1. reactant complex of the gas-phase protolysis Pt(acac)2 + H2O2 → Pt(acac)(OOH) + Hacac, singlet; Hacac: acetylacetone (enol), acac: acetylacetonate: PBE0-D3(BJ)//ωB97X-D3(BJ) (remark: not checked against measurements) enthalpy minus the summed enthalpies of the isolated reactants, all at 298 K -32.9 kJ/mol
2. a-In–Ga–Zn–O with cation ratio In:Ga:Zn = 3:2:1, O atom (neighbours Ga at 1.84 Å (which has 4 O), Ga at 1.92 Å (5 O), In at 2.08 Å (6 O)), melt-quench model no. 3, without defects, 1 eV smearing, energy calibration from the experimental ZnO peak position: r2SCAN with half a core hole (remark: not checked against measurements; a learned potential made the glass) O K-edge absorption cross section at the 1st of 3 peaks 0.93 Mb, O K-edge XAS peak cross-section (peak 2 of 3) 1.01 Mb, σ_peak (O K-edge XAS, peak 3 of 3) 0.89 Mb
3. hydroxylated (-111) face of monoclinic-phase ZrO₂ bearing 4.5 bridging OH groups per square nanometer, C atom (bonded to H and 2 C; one of 2 alike) of intact adsorbed pyrrole, adsorbed at a surface density of 0.75 × 10¹⁴ per cm²: r2SCAN on r2SCAN+rVV10 geometries C Bader charge (ground state) 0.02 e, C Bader charge (core-hole state, incl. hole charge) -1.22 e, Bader electron gain ΔN of the adsorbate in response to core ionization (overestimates the transferred charge) 0.11, range of initial-state C 1s core-level shifts among like atoms (max − min) 0.11 eV
4. gaseous IF4, name: iodine tetrafluoride: binary-encounter-Bethe (BEB) theory on G0W0 levels//ωB97X-D3(BJ) (remark: not checked against measurements) electron energy at the peak of the ionisation cross section 106 eV
5. O vacancy with 2 H atoms added near the interface between SiO₂ and the polar faces of GaN, amorphous SiO₂ on GaN(000-1) (N face), interface no. 2, 1.4 Å from the interface into the SiO₂: DFT (r2SCAN) (remark: one site in one model; includes a wider rearrangement of the stack; the passivant doesn't stay bonded at the defect; a nearby site is lower; a lower state of another sort isn't counted; not checked against measurements) binding energy relative to 2 free H atoms (positive if bound), Fermi level at the VBM of GaN 5.63 eV
6. wurtzite aluminium nitride in P6₃mc, (Sc_Al + Zr_Al) complex, charge +1, atom: Sc with 5 N at 2.02 to 2.80 Å, part of the defect: DFT (r2SCAN) net Bader charge on Sc in the ground state 1.84 e
7. quartz-type germanium(IV) oxide, (Vac_Ge + Hᵢ) complex, charge -3, C1 symmetry, local vibrational mode: the 3rd highest of 3, mostly of atoms other than the defect's H, in a phonon gap: RPBE at r2SCAN's lattice (remark: its lab check passed, but had no case like this) vibrational wavenumber in the harmonic approximation using a cell with 72 sites and a single k point 760 cm-1
8. a single Rh adatom at an A step (with a square microfacet) of Os(0001): transition-state theory on RPBE with r2SCAN+rVV10's prefactor (remark: the same calculation in r2SCAN+rVV10 missed its lab check on barriers) jump rate per path parallel to the step at its foot, 25 °C 2.5e-05 s⁻¹, jump rate per path parallel to the step at its foot, 100 °C 0.077 s⁻¹, jump rate per path parallel to the step at its foot, 250 °C 740 s⁻¹, jump rate per path parallel to the step at its foot, 400 °C 120000 s⁻¹
9. Ta_1 on W(100): r2SCAN+rVV10 (remark: this method missed its lab check on barriers; the slab's magnetism may be an artefact) Ea for hopping along the fast-diffusion direction 1.691 eV, adatom migration barrier for hopping in the second most favorable direction 1.748 eV, adatom–surface atom exchange barrier, Eex 2.210 eV
10. Mg3CdTe4 in P-43m, Ir on Mg's site, an ordered alloy: hybrid DFT (HSE06) (remark: spin-orbit coupling matters here, and is left out; less sure for a partly filled d or f shell; a charge may not be stable; the host's gap may be too narrow) double donor level (+2/+1) above Ev 0.20 eV, double donor level (+2/+1) below Ec 2.56 eV
11. surface step RuH₂(PF₃)₄* + H* → RuH(PF₃)₄* + H₂* on the Al-terminated RuAl(100) surface carrying 13.6 preadsorbed H per nm², 1.61 nm² surface supercell: harmonic transition-state theory on rev-vdW-DF2 (remark: this method missed its lab check on clean surfaces' barriers; an adsorbed state may be short-lived; it may split as it lands; may be too fast, as any rise to the separated fragments isn't counted) log10 k_fwd (s⁻¹ per site, unit coverages) at 200 °C 10.6, log10 k_fwd (s⁻¹ per site, unit coverages) at 300 °C 11.0, log10 k_fwd (s⁻¹ per site, unit coverages) at 400 °C 11.3
12. elementary step *SiH₃CH₃ → *SiH₂CH₃ + *H on the Si/Ti-terminated (131) facet of TiSi₂ (C54 structure, a < b < c): harmonic transition-state theory on r2SCAN+rVV10//rev-vdW-DF2 (remark: the same calculation in rev-vdW-DF2 missed its lab check on barriers) 200 °C forward rate constant, log10(k/s⁻¹) 12.4, 300 °C forward rate constant, log10(k/s⁻¹) 12.4, 400 °C forward rate constant, log10(k/s⁻¹) 12.5, log10 of the backward rate constant in site⁻¹ s⁻¹ at 300 °C and unit coverages 6.6, log10 of the reaction probability per incident gas molecule at 300 °C 0.0
13. reactant complex (RC) for ZrCl₄ + CH₃C(O)OH → Zr(CH₃C(O)O)Cl₃ + HCl (protolysis, gas phase), 2S+1 = 1: ωB97M-V//ωB97X-D3(BJ) (remark: not checked against measurements) enthalpy minus the summed enthalpies of the isolated reactants, all at 298 K -86.3 kJ/mol
14. bilayer of GaSe-type GaInSe2 (Se-Ga-In-Se from the bottom) on ZrSe2 in AbC CaaC stacking, sites labeled bottom to top, uppercase for anions and lowercase for cations, strained to the same lattice parameter: optB86b-vdW (remark: not checked against measurements) electrostatic potential difference (vacuum above minus vacuum below) -105.5 mV
15. a-In–Ga–Zn–O with cation ratio In:Ga:Zn = 4:1:1, O atom (neighbours Zn at 2.00 Å (which has 4 O), In at 2.14 Å (5 O), In at 2.15 Å (5 O), In at 2.36 Å (6 O)), melt-quench model no. 6, without defects, 1 eV smearing, energy calibration from the experimental ZnO peak position: r2SCAN with half a core hole (remark: such values missed their lab check; a learned potential made the glass) E_onset (O K-edge, σ = 0.25 Mb) 531.69 eV, spectral centroid Ec of the oxygen K-edge absorption in the range 528 to 548 eV 538.10 eV, oxygen K-edge absorption peak energy (1st of 2 peaks) 534.4 eV, E_peak (O K-edge XAS, 2nd of 2 peaks) 538.7 eV
16. OH-terminated β-Ga₂O₃(010) with 5.8 terminal and 5.8 bridging hydroxyls per nm², C atom (in C11H25HfN3; bonded to 3 H and N; C-N 1.45 Å; one of 5 alike) of reacted HfCp(NMe2)3 (turned into C11H25HfN3 (with H2 from the slab, on O)), adsorbed at a surface density of 0.73 × 10¹⁴ per cm²: r2SCAN ΔSCF on r2SCAN+rVV10 geometries (remark: not checked against measurements; other products may be lower) ΔEB(C 1s) relative to C bound to one N and 3 H in gaseous (C5H5)Hf[N(CH3)2]3 0.20 eV, initial-state component of the C 1s chemical shift with respect to C with one N and 3 H neighbours in cyclopentadienyl tris(dimethylamino)hafnium vapour 1.03 eV, screening part of the carbon 1s core-level shift measured from C with 3 H and one N as bonded neighbours in CpHf(NMe2)3 vapour -0.83 eV
17. reaction Cu(hfac)(cod)* + O* → Cu(cod)* + CF3C(O)2CHC(CF3)O* on Cu(111), cod: 1,5-cyclooctadiene, hfac: hexafluoroacetylacetonate: r2SCAN+rVV10//rev-vdW-DF2 (remark: this method puts whole depositions too far uphill) ΔEr (each adsorbed species calculated separately) -0.55 eV
18. 4H-SiC (0001) bearing a single OH on each uppermost Si atom, ordered monolayer of the silanetriol C12H25F3O3Si (O-H* + R-Si(OH)3 → O-Si(OH)2R* + H2O, R = 12,12,12-trifluorododecyl): rev-vdW-DF2 (remark: not checked against measurements; on the hexagonally stacked one of this polytype's two terraces; the silanes aren't cross-linked; a small difference, which magnifies errors) reaction energy ΔEr per molecule inserted into the monolayer (from 3.49 to 4.07 molecules/nm², negative if downhill) -0.9 eV, reaction energy ΔEr per molecule inserted into the monolayer (from 4.07 to 4.88 molecules/nm², negative if downhill) 2.7 eV
19. a-In-Zn-O (cation ratio In:Zn = 5:1), O atom (bonded to 3 In and 1 Zn; 3.03 Å from the defect) at an O vacancy holding one H (charge +1; as H on metal; the missing O was bonded to 2 In and 2 Zn; nearest metals Zn at 1.9 Å, In at 2.2 Å, In at 2.3 Å, Zn at 2.7 Å and In at 3.8 Å): LAK on r2SCAN geometries (remark: such values missed their lab check; a learned potential made the glass) ¹⁷O quadrupole coupling constant (C_Q) -1.78 MHz
20. amorphous Ru45Mo30N25, melt-quenched, atoms at rest: LDA + Kubo-Greenwood on PBEsol geometries (remark: the same calculation in r2SCAN missed its lab check on glasses; a learned potential made the glass) ρ(T → 0) 140 μΩ-cm
21. the aqueous reaction H2O + Al(OH)2(NH2)(H2O) → NH3 + Al(OH)3(H2O), undissociated molecules at 1 mol/L in pure water, no explicit solvent: PBE0-D3(BJ)/SMD//B3LYP-D4 (remark: checked against only a few measurements) Gibbs free energy of reaction at 25 °C 29.3 kJ/mol
22. free-standing (010) slab of polar orthorhombic (Pca21) Hf₀.₅Zr₀.₅O₂ with 6 cation layers, polar axis c, Hf and Zr in alternate planes, 2×1 cell, bare, doped with 2 N for O and 1 O vacancy per 53 Å² cell, dopants in the outermost cation layer: r2SCAN+rVV10 (remark: not checked against measurements) solution energy with NH₃ consumed and H₂O released 2.702 eV per N, doping-induced change in the vacuum level difference (dopant-side surface minus opposite surface) -0.66 eV
23. Zn/Hf co-substituted wurtzite Al₀.₇₅Sc₀.₂₅N with cation-site fractions of 8.33% Zn and 8.33% Hf, zero stress, one Al₂₈Sc₁₂Hf₄Zn₄N₄₈ SQS supercell, coherent switching path through the planar layered-hexagonal structure: DFT (r2SCAN) (remark: not checked against measurements) ferroelectric switching energy barrier 87.7 meV per formula unit, total energy change on polarization reversal with the dopant configuration frozen 5.7 meV per formula unit, ½ΔP on switching, c-axis component 109.3 μC cm⁻²
24. CC(O)CO* dissociation to CC(C)O* + O* at the (100) surface of iridium: r2SCAN+rVV10//rev-vdW-DF2 (remark: not checked against measurements) ΔEr (each adsorbed species calculated separately) 0.26 eV
25. nickel at the coincidence-lattice interface of iridium (111) with the tantalum-terminated (0001) face of WC-type TaN, one impurity atom per 1.02 nm², near-coincidence match of 16:13 surface cells, in-plane rotation 13.9°, misfit accommodated by straining TaN 2.7% and 2.7%: DFT (r2SCAN) (remark: not checked against measurements; an idealized interface, with no sites tried inside the TaN) E_seg,min (from a bulk Ir substitutional site, negative if bound) -0.31 eV
26. gaseous Ga(GeH3)Cl2, name: dichloro(germyl)gallium: binary-encounter-Bethe (BEB) theory on G0W0 levels//ωB97X-D3(BJ) (remark: not checked against measurements) electron energy at the peak of the ionisation cross section 66 eV
27. C in Fd-3m, Hg on C's site, charge 0, spin 1, about C2v symmetry, nucleus: Hg with 4 C at 1.91 to 1.96 Å, part of the defect, 1.96 Å from the atom with the most spin: DD-PBE0 on HSE06 geometries (remark: the isotropic part lacks core polarization) isotropic hyperfine constant a_iso of mercury-199 -803 MHz, anisotropic ¹⁹⁹Hg hyperfine constant b (A∥ = a + 2b) -164 MHz
28. β-trisilicon tetranitride, (Mg_Si + Si_N) complex, N site with Si coordination number 3 and average bond distance 1.74 Å, supercell moment 1 μB for charge +2, 0 μB for charge +1, metastable atomic arrangement for charge +1: DD-r2SCAN (remark: it has rearranged away from the named sites; a lower electronic state was found; such values missed their lab check) vertical photoluminescence energy for electron capture at charge +2 2.18 eV, vertical excitation energy from the defect level to the CBM, initial charge state +1 4.10 eV, vertical optical emission energy, defect to valence band, charge +1 before capture 2.85 eV, E_abs for hole photoemission to the valence band from q = +2 (vertical) 4.77 eV
29. reactant complex of the gas-phase oxidative addition MoCp2 + N2H4 → Mo(NH2)2Cp2, spin multiplicity 3: PBE0-D3(BJ)//ωB97X-D3(BJ) (remark: not checked against measurements) enthalpy minus the summed enthalpies of the isolated reactants, all at 298 K -15.3 kJ/mol
30. wurtzite Al₀.₇₅Sc₀.₂₅N with substitutional Ca (2.08% of cations) and substitutional O (2.08% of anions), 0 GPa, one Al₃₅Sc₁₂CaN₄₇O quasirandom supercell, lowest of the unconstrained ferroelectric switching paths found, 48 formula units: HSE06 on r2SCAN+rVV10 geometries theoretical E_gap (at the transition state) 3.79 eV
31. the reaction Ta(CH3)3Cl2* → Ta(CH3)2Cl2* + CH3* on Al-terminated Al3Ta(110) precovered with 17.2 H per nm², 1.4 nm² cell: rev-vdW-DF2 (remark: this method missed its lab check on clean surfaces' barriers; the surface itself rearranges; the layer rearranges into a higher form than its reference, and a lower one may exist; the search may have missed a lower arrangement of the layer; may include a further rebuilding of the surface; only an estimate, as no saddle converged; DFT didn't follow the whole path; the clean surface's value is doubtful; it binds differently on the clean surface) difference in gas-referenced transition-state energy between the covered and clean surfaces (covered − clean) 0.52 eV
32. orthorhombic titanium monosilicide in Pnma, vanadium-for-Si substitution: DFT (r2SCAN) net Bader charge of vanadium -0.16 e, μ(V) 1.10 μB, relaxation volume ΔV_rel 4.6 Å^3, d_min(V-Si) 2.46 Å, d_min(V-Ti) 2.50 Å